Relaxed structures from a DFT study of a Si dangling bond (backed by three N) near the interface of Si3N4 on GaN(1-100)

They can include metastable forms and reference structures, such as a clean host or a free molecule. Learned potentials proposed many of the starting structures, and made any amorphous part.

A periodic cell (Ga160H35N300Si100, charge -1), relaxed in HSE06:
595
Lattice="12.7344 10.3688 0 -12.7344 10.3688 0 -0.7444 -0.0573 24.4299" pbc="T T T"
Ga 4.684 12.785 0.447
Ga -4.951 12.961 0.448
Ga 7.783 12.959 0.444
Ga -1.798 2.432 0.515
N 4.557 4.464 0.531
Ga -8.052 12.786 0.451
Ga -1.796 12.806 0.526
N 4.558 14.836 0.527
N -11.309 9.604 0.618
N 1.427 9.607 0.622
Ga 1.464 2.523 0.655
N -5.044 4.607 0.701
N 1.292 4.574 0.698
N -1.891 9.688 0.694
N 10.843 9.687 0.687
Ga 1.466 12.893 0.658
N 1.293 14.942 0.699
N -5.046 14.975 0.697
N -1.909 4.454 0.75
N -1.909 14.823 0.752
Ga -8.184 7.746 0.925
Ga -1.899 7.722 0.928
Ga 1.279 7.684 0.909
Ga 4.551 7.748 0.929
N -8.003 9.686 0.855
N 4.732 9.687 0.857
Ga -1.9 18.092 0.925
Ga 1.277 18.051 0.908
Ga -5.022 7.709 0.962
Ga 7.713 7.708 0.953
N -4.967 9.649 0.981
N 7.767 9.648 0.977
Ga -0.193 10.333 1.519
Ga 12.538 10.332 1.513
N -3.398 12.316 1.543
N 9.336 12.316 1.54
N -0.195 1.918 1.552
Ga 2.952 5.134 1.576
Ga -9.707 10.336 1.633
Ga 3.031 10.338 1.637
N -9.642 12.297 1.598
N -0.193 12.288 1.556
N 3.094 12.298 1.601
N -6.482 12.357 1.58
N 6.253 12.357 1.579
Ga 2.954 15.501 1.575
Ga -3.457 5.135 1.737
Ga -0.294 5.142 1.69
Ga 6.103 5.127 1.683
Ga -3.381 10.378 1.734
Ga 9.354 10.377 1.729
Ga -3.459 15.506 1.735
Ga -0.294 15.511 1.69
Ga 6.102 15.494 1.682
N -6.634 7.062 1.837
N -0.32 7.1 1.849
N 2.913 7.084 1.757
N 6.103 7.062 1.837
Ga -6.516 10.42 1.791
Ga 6.22 10.42 1.79
N -0.321 17.469 1.848
N 2.913 17.452 1.754
N -3.452 7.074 1.878
N -3.454 17.444 1.875
Ga -0.214 2.54 3.43
Ga 3.022 2.559 3.443
N 2.971 4.514 3.442
N -0.207 9.719 3.424
Ga -3.396 12.925 3.442
Ga -0.213 12.91 3.434
Ga 3.023 12.928 3.445
Ga 9.339 12.923 3.439
N 2.97 14.883 3.442
N -0.209 20.088 3.421
N -3.429 4.496 3.547
N -0.243 4.493 3.512
N -9.758 9.7 3.472
N 2.978 9.7 3.475
N 9.355 9.715 3.55
Ga -6.553 12.94 3.454
Ga 6.181 12.939 3.453
N -6.606 14.879 3.51
N -3.43 14.866 3.546
N -0.243 14.862 3.513
N 6.128 14.879 3.509
Ga 2.939 7.735 3.57
Ga -6.606 7.75 3.618
Ga -3.422 7.751 3.646
Ga -0.255 7.759 3.619
Ga 6.13 7.751 3.618
Ga 9.311 7.752 3.644
N -6.568 9.714 3.586
N -3.379 9.715 3.553
N 6.167 9.715 3.586
Ga -0.257 18.128 3.617
Ga 2.937 18.104 3.568
N -1.798 1.927 4.39
N 1.399 1.933 4.367
Ga 1.371 5.14 4.403
Ga 4.536 5.155 4.43
Ga -11.359 10.348 4.379
Ga -8.183 10.35 4.44
Ga -1.771 10.348 4.423
Ga 1.378 10.348 4.382
Ga 4.554 10.349 4.442
Ga 10.962 10.347 4.421
N -8.143 12.301 4.41
N -4.973 12.303 4.412
N -1.798 12.297 4.392
N 1.399 12.302 4.37
N 4.592 12.301 4.411
N 7.761 12.303 4.41
Ga 1.371 15.509 4.403
Ga 4.535 15.524 4.43
Ga -1.824 5.141 4.46
Ga -5.018 5.153 4.46
N -8.212 7.109 4.495
N -5.023 7.105 4.528
N -1.832 7.099 4.533
N 1.354 7.1 4.483
N 4.525 7.109 4.496
N 7.713 7.106 4.529
Ga -4.972 10.354 4.47
Ga 7.764 10.354 4.47
Ga -5.018 15.523 4.462
Ga -1.825 15.511 4.46
N -1.833 17.468 4.533
N 1.352 17.468 4.481
Ga 1.388 2.56 6.234
N -11.359 9.704 6.228
N 1.378 9.704 6.23
Ga 1.388 12.929 6.236
Ga -1.798 2.554 6.256
N -5.01 4.516 6.291
N -1.82 4.505 6.295
N 1.383 4.514 6.254
N 4.554 4.524 6.272
Ga -1.825 7.74 6.344
Ga 1.366 7.743 6.305
Ga -8.194 7.754 6.319
Ga -5.012 7.75 6.342
Ga 4.543 7.754 6.321
Ga 7.723 7.75 6.344
N -8.189 9.711 6.269
N -4.981 9.706 6.285
N -1.78 9.7 6.263
N 4.547 9.711 6.271
N 7.754 9.706 6.285
N 10.953 9.7 6.262
Ga -8.161 12.941 6.261
Ga -4.983 12.937 6.269
Ga -1.798 12.924 6.258
Ga 4.574 12.94 6.261
Ga 7.751 12.936 6.268
N -5.01 14.885 6.293
N -1.822 14.874 6.296
N 1.381 14.883 6.254
N 4.553 14.892 6.271
Ga -1.827 18.109 6.344
Ga 1.363 18.112 6.303
N -0.195 1.92 7.185
Ga -3.42 5.142 7.225
Ga -0.212 5.136 7.195
Ga 2.967 5.156 7.206
Ga 6.139 5.162 7.225
N -6.607 7.116 7.244
N -3.426 7.097 7.245
N -0.222 7.093 7.22
N 2.953 7.111 7.225
N 6.129 7.117 7.248
Ga -12.928 10.334 7.189
Ga -9.784 10.349 7.177
Ga -3.379 10.339 7.173
Ga -0.191 10.334 7.189
Ga 2.954 10.349 7.18
Ga 9.355 10.339 7.176
Ga -6.585 10.357 7.165
Ga 6.151 10.356 7.168
N -9.759 12.306 7.184
N -6.576 12.312 7.209
N -3.387 12.294 7.194
N -0.196 12.289 7.187
N 2.975 12.305 7.185
N 6.158 12.312 7.208
N 9.347 12.294 7.193
Ga -3.42 15.512 7.228
Ga -0.214 15.505 7.196
Ga 2.965 15.524 7.205
Ga 6.139 15.53 7.222
N -3.426 17.466 7.249
N -0.224 17.462 7.221
N 2.95 17.479 7.223
Ga -0.188 2.536 9.049
N -0.204 4.489 9.03
Ga -0.237 7.726 9.046
Ga -9.782 7.757 9.048
N -9.773 9.714 9.009
N -6.581 9.727 8.975
N -3.386 9.683 8.983
N -0.178 9.684 9.025
N 2.966 9.714 9.013
N 6.156 9.727 8.978
N 9.347 9.683 8.986
Ga -9.75 12.955 9.035
Ga 2.985 12.953 9.035
N -0.208 14.857 9.033
Ga -0.241 18.095 9.047
N -0.181 20.053 9.025
Ga -3.385 2.553 9.05
N -3.437 4.503 9.063
N 2.988 4.535 9.052
Ga -3.446 7.727 9.078
Ga -6.601 7.771 9.076
Ga 2.958 7.757 9.051
Ga 6.136 7.771 9.082
Ga -3.386 12.924 9.051
Ga -0.189 12.905 9.05
Ga -6.569 12.964 9.068
Ga 6.166 12.962 9.067
N -6.586 14.908 9.063
N -3.438 14.872 9.066
N 2.985 14.903 9.051
N 6.147 14.907 9.059
Ga -3.447 18.097 9.083
Ga -1.818 5.097 9.948
N -1.839 7.051 9.938
N 1.356 7.096 9.95
Ga -1.795 10.291 9.91
Ga 10.937 10.291 9.915
Ga -8.166 10.404 9.871
Ga -4.976 10.353 9.872
Ga 4.573 10.403 9.879
Ga 7.759 10.353 9.88
N -1.841 17.42 9.945
N 1.353 17.464 9.949
N -1.782 1.879 9.966
N 1.421 1.911 9.992
Ga 1.382 5.135 9.965
Ga -5.023 5.156 10.043
Ga 4.58 5.179 10.021
N -8.199 7.13 9.982
N -5.038 7.109 10.035
N 4.538 7.133 9.99
N 7.698 7.11 10.044
Ga -11.336 10.324 9.994
Ga 1.402 10.323 9.995
N -1.784 12.247 9.969
N -4.971 12.317 9.996
N 1.421 12.279 9.992
N 7.764 12.317 9.994
N -8.178 12.364 10.008
N 4.557 12.363 10.009
Ga -5.022 15.527 10.05
Ga -1.821 15.466 9.954
Ga 1.379 15.503 9.964
Ga 4.578 15.545 10.016
N -4.972 9.687 11.636
N 7.764 9.689 11.645
N -8.118 9.782 11.64
N -1.825 4.405 11.748
N -1.782 9.589 11.688
N 10.949 9.59 11.693
N 4.626 9.785 11.65
Ga -1.756 2.462 11.828
Ga 1.463 2.526 11.84
N 1.412 4.471 11.785
Ga -1.894 7.645 11.764
Ga 1.305 7.736 11.759
Ga -8.247 7.826 11.786
Ga 4.498 7.829 11.797
Ga -1.758 12.829 11.83
Ga 1.463 12.893 11.839
N -1.831 14.771 11.755
N 1.408 14.838 11.784
Ga -1.901 18.016 11.773
Ga 1.297 18.105 11.758
N -5.073 4.552 11.902
N 4.615 4.621 11.885
Ga -5.078 7.764 11.895
Ga 7.659 7.768 11.909
N -11.299 9.694 11.854
N 1.44 9.694 11.855
Ga -8.167 13.044 11.878
Ga -4.933 12.969 11.862
Ga 4.572 13.04 11.878
Ga 7.804 12.966 11.861
N -5.072 14.919 11.909
N 4.612 14.988 11.88
Ga -6.506 10.415 12.543
N -0.294 6.964 12.634
Ga -3.371 10.148 12.62
Ga 9.363 10.152 12.635
Ga 6.238 10.416 12.569
N -6.557 12.336 12.646
N -0.298 17.329 12.636
N -0.093 1.856 12.75
Ga -0.231 4.962 12.712
N 2.863 7.104 12.708
Ga -0.222 10.247 12.748
N 6.18 12.339 12.652
Ga -0.233 15.331 12.712
N 2.858 17.47 12.702
Ga -3.396 4.965 12.783
Ga 2.949 5.169 12.768
N -3.459 6.947 12.76
Ga -12.961 10.25 12.753
Ga -9.595 10.336 12.767
Ga 3.147 10.335 12.771
N -3.35 12.107 12.788
N 9.388 12.115 12.779
N -0.094 12.222 12.751
Ga -3.4 15.333 12.796
Ga 2.946 15.536 12.763
N -3.46 17.314 12.775
N -6.729 7.373 12.93
N 6.011 7.374 12.943
Ga -6.611 5.303 13.042
N -9.697 12.3 12.982
N 3.036 12.299 12.98
Ga 6.124 5.309 13.057
H -6.565 12.512 13.651
H 6.178 12.521 13.656
N -8.886 9.163 14.131
N 3.856 9.168 14.141
H -0.76 9.874 14.139
H -0.756 20.249 14.145
Si -10.059 7.98 14.23
Si 2.684 7.984 14.235
N -3.766 9.199 14.202
N 8.966 9.202 14.211
Si -0.288 7.42 14.303
Si -0.292 17.784 14.306
N -3.419 3.898 14.358
N -0.302 4.048 14.352
N 3.174 4.349 14.416
Si -3.453 7.543 14.441
Si -7.274 8.553 14.352
Si 5.471 8.565 14.38
N -6.357 9.968 14.367
N 6.39 9.972 14.395
N -3.433 14.251 14.372
N -0.309 14.414 14.352
N 3.171 14.718 14.412
Si -3.155 2.204 14.505
Si -0.105 2.385 14.461
Si -3.151 12.563 14.51
Si -0.103 12.754 14.459
Si -3.456 17.919 14.46
N 1.068 8.448 14.614
N 1.063 18.813 14.613
Si -9.825 13.037 14.658
Si 2.91 13.037 14.653
N -1.848 7.508 14.958
N -6.715 15.378 14.999
N 6.015 15.373 14.985
N -1.847 17.869 14.964
N -1.569 1.781 15.111
N -1.565 12.143 15.116
Si -4.851 10.04 15.183
Si 7.901 10.047 15.225
N 1.4 2.144 15.395
N 0.296 6.289 15.426
N 1.4 12.515 15.394
N 0.297 16.653 15.427
Si 4.478 4.432 15.533
N -4.314 6.328 15.479
H -1.56 11.226 15.543
Si 4.475 14.796 15.527
N -4.309 16.687 15.493
H -1.579 0.88 15.573
N -4.147 11.596 15.623
N 8.572 11.633 15.597
N 2.888 7.159 15.699
N 2.883 17.523 15.691
Si -3.556 4.686 15.849
N -7.156 7.58 15.751
N 5.587 7.588 15.77
N -8.469 13.031 15.815
N 4.264 13.03 15.809
Si -0.362 4.827 15.855
H -1.793 7.265 15.939
Si -3.556 15.052 15.859
Si -0.364 15.194 15.855
Si -5.973 6.308 16.031
H -1.792 17.679 15.957
Si 6.767 6.324 16.053
Si 1.283 7.449 16.099
Si 1.28 17.817 16.101
H 7.326 13.904 16.418
N -1.96 4.866 16.512
N -5.036 9.045 16.542
H -5.412 13.89 16.461
N -1.958 15.208 16.517
N 7.787 9.08 16.605
Si -8.533 7.12 16.694
Si 4.209 7.125 16.703
H -6.009 8.784 16.669
H 6.821 8.896 16.844
N -4.491 3.581 16.858
N -10.507 10.477 16.906
N 2.213 10.478 16.907
N -4.484 13.922 16.877
N 4.263 5.38 16.99
N 4.266 15.748 16.983
Si 1.591 1.748 17.147
H 1.566 4.868 17.141
Si 1.611 12.123 17.141
H 1.57 15.238 17.129
N 0.627 4.499 17.243
N 0.635 14.862 17.238
Si -4.087 12.249 17.293
Si 8.621 12.254 17.292
Si -8.33 12.616 17.48
Si 4.413 12.612 17.475
N 0.787 8.025 17.57
H -2.834 9.78 17.598
N 0.801 18.383 17.578
N -6.13 6.264 17.89
N 6.607 6.263 17.898
Si 8.837 9.545 17.942
Si -11.694 9.717 17.866
Si 1.028 9.722 17.866
N -0.701 9.944 17.948
N -0.679 20.305 17.911
Si -4.212 9.469 17.951
N -7.96 10.978 18.036
N 4.758 10.979 18.038
Si -1.875 5.339 18.127
N -8.888 8.1 18.081
N 3.835 8.102 18.089
Si -9.308 9.846 18.104
Si 3.422 9.848 18.109
N -9.908 12.887 18.144
N 2.833 12.897 18.138
Si -1.868 15.69 18.131
N -7.127 13.662 18.243
N 5.606 13.67 18.234
Si 5.37 15.459 18.249
N 0.195 1.979 18.251
N -2.661 2.156 18.267
Si 5.371 5.1 18.255
N -1.835 7.036 18.311
N -5.006 11.037 18.298
N 7.685 11.136 18.265
N 0.231 12.358 18.271
N -2.643 12.473 18.28
N -1.807 17.371 18.318
Si -0.677 18.595 18.445
Si -0.66 8.211 18.471
Si -1.341 0.993 18.655
Si 0.344 3.671 18.721
Si -1.242 11.413 18.71
Si 0.367 14.057 18.727
H 2.317 6.197 18.859
H 2.345 16.548 18.851
N -3.408 5.139 18.974
N -4.284 8.077 18.963
N 8.501 8.074 18.956
Si -6.533 10.65 19.025
Si 6.234 10.659 18.987
N -3.398 15.482 18.976
N -1.17 4.223 19.25
Si 6.911 7.557 19.25
N -10.639 9.844 19.247
N 2.079 9.846 19.246
N -1.161 14.563 19.248
Si -5.887 7.509 19.271
Si -2.787 3.52 19.404
Si -3.206 6.84 19.388
Si 3.412 6.994 19.41
N -6.699 9.01 19.401
N 6.055 9.022 19.364
Si -2.779 13.878 19.412
Si -3.193 17.203 19.39
Si 3.421 17.364 19.408
N 4.737 5.835 19.707
N 4.772 16.226 19.709
Si 2.741 2.882 19.861
N 1.549 4.16 19.918
H -5.239 4.352 19.894
Si -6.952 13.14 19.908
Si 5.797 13.124 19.893
Si 2.756 13.254 19.86
N 1.564 14.535 19.92
H -5.235 14.72 19.896
N -0.153 8.366 20.081
H -7.4 8.937 20.131
H 5.342 8.936 20.079
N -0.163 18.751 20.061
N -1.689 10.826 20.366
N 11.032 10.831 20.36
Si -11.268 8.917 20.511
Si 1.477 8.92 20.522
N -6.721 11.544 20.511
N 6.01 11.536 20.509
N -8.436 13.626 20.511
N 4.313 13.631 20.494
N -5.783 14.204 20.587
N 6.939 14.217 20.588
N -9.931 7.818 20.808
N 2.809 7.822 20.814
N -3.298 2.834 20.932
H -0.675 3.328 20.936
N -3.291 13.188 20.935
H -0.668 13.704 20.948
N -2.768 6.888 21.009
N -5.858 7.232 21.002
N 6.857 7.245 20.984
N -10.647 12.177 20.996
N 2.107 12.181 21.001
N -2.762 17.226 21.018
Si 4.762 4.796 21.108
Si 4.788 15.157 21.106
H -2.06 6.181 21.216
Si -0.866 9.504 21.169
H -2.056 16.52 21.234
Si -0.876 19.882 21.153
H -5.772 6.271 21.292
H 6.98 6.284 21.262
H -10.023 11.463 21.337
H 2.759 11.505 21.369
Si -2.131 1.704 21.546
Si 1.737 4.968 21.463
Si 1.751 15.339 21.467
N -0.66 2.54 21.575
Si -2.12 12.072 21.56
N -0.645 12.9 21.565
N -12.051 9.764 21.808
N 0.688 9.77 21.814
N 3.337 5.216 21.881
Si -4.718 13.597 21.875
Si 8.012 13.601 21.873
N 3.353 15.576 21.872
Si 0.937 2.312 22.15
Si 0.951 12.682 22.152
Si -6.854 11.379 22.297
Si 5.879 11.377 22.285
N 1.15 6.376 22.363
Si -2.963 7.824 22.387
Si -5.803 8.266 22.441
Si 6.927 8.264 22.428
N 1.16 16.743 22.365
Si -2.959 18.185 22.379
H -1.173 3.905 22.462
Si 2.614 7.432 22.499
N -1.767 9.056 22.53
H -1.17 14.267 22.472
Si 2.613 17.81 22.497
N -1.768 19.422 22.521
N 8.507 9.021 22.647
N 1.21 3.906 22.666
N -4.227 9.03 22.652
N -6.997 9.588 22.673
N 5.737 9.589 22.676
N 1.214 14.277 22.666
N -7.166 15.212 22.682
N 5.577 15.217 22.686
N -4.293 4.599 22.859
N -1.287 4.845 22.868
N -5.623 12.47 22.909
N 7.106 12.474 22.907
N -4.293 14.963 22.86
N -1.284 15.206 22.873
N -10.052 9.175 23.105
N 2.684 9.17 23.11
N -2.604 11.684 23.2
N 10.122 11.682 23.191
N -8.307 11.62 23.308
N 4.423 11.619 23.305
Si 0.325 5.184 23.427
Si 4.066 5.286 23.432
Si -2.907 10.016 23.387
Si 9.824 10.011 23.375
Si -11.527 10.069 23.379
Si 1.215 10.071 23.386
Si 0.329 15.553 23.428
Si 4.071 15.658 23.426
Si -5.744 5.331 23.523
Si -8.556 9.918 23.53
Si 4.181 9.918 23.529
Si -5.749 15.699 23.515
N 1.011 1.378 23.561
Si -2.788 5.153 23.578
N -5.847 7.028 23.646
N 6.885 7.026 23.638
N 1.02 11.749 23.564
Si -2.788 15.522 23.579
N -2.854 6.816 23.734
N -8.997 6.92 23.677
N 3.734 6.916 23.685
N -2.85 17.183 23.733
H 0.011 6.823 24.08
H 0.006 17.183 24.081
H -5.771 9.845 24.426
H 6.959 9.844 24.421
